Calculated properties

compound & space group & system & method & mean distance to the nearest neighbour [Å] & distance between the film's outermost nuclei [Å] & shortest distance between two atoms [Å] \\
\hline
ferroelectric orthorhombic ZrO2 (010) surface & - & 5.1 Å slab & PBE & 2.019 & 4.264 & 1.966 \\
cubic NiTi2 (111) surface & Fm-3m & 16.9 Å slab & PBE & 2.521 & 15.12 & 2.510 \\